First-principles data

Compound	Case	Method	Remark	XPS chemical shift of Hf 4f7/2 from the substrate component [eV]
hydroxylated monoclinic HfO₂ (1̄11) facet with 2.3 terminal OH and 2.3 μ-OH groups per nm²	surface Hf atom (bonded to 6 O, and to O of the adsorbate; 1.6 Å below the adsorbate-free surface's top heavy atom; one of 2 alike) beside the adsorbed product of the step O-MoO2Cl* + H2O → O-MoO2(OH)* + HCl (earlier: MoO2Cl2 binds at O-H and loses Cl as HCl), 0.76 nm⁻² coverage	PBEsol ΔSCF on r2SCAN+rVV10 geometries	its lab check passed, but had no case like this; the product may have lower forms; less sure for a transition metal in a compound	0.15